Simulation summary

compound; symmetry; theory; result
tetragonal Be₄KP₃; P4/mmm; LAK; formation energy -0.45 eV/atom
orthorhombic Na₂BO₃H; Pnma; r2SCAN; bulk modulus 53 GPa
Mg2Tc; P4/nmm; r2SCAN; volume 18.5 Å³/atom
AlCr₃C₂ MAX phase; P6₃/mmc; PBEsol; bulk modulus 215 GPa